With r2SCAN, we obtain for orthorhombic Mg₆Ni₂In [Immm] a second-order elastic constant C11 of 88.9 GPa, a second-order elastic constant C12 of 43.5 GPa, a second-order elastic constant C13 of 25.2 GPa, a second-order elastic constant C22 of 81.9 GPa, a second-order elastic constant C23 of 30.7 GPa and a second-order elastic constant C33 of 80.3 GPa.
Calculations on monoclinic TiMo₅ [C2/m] with r2SCAN yield a second-order elastic constant C46 of -19.6 GPa.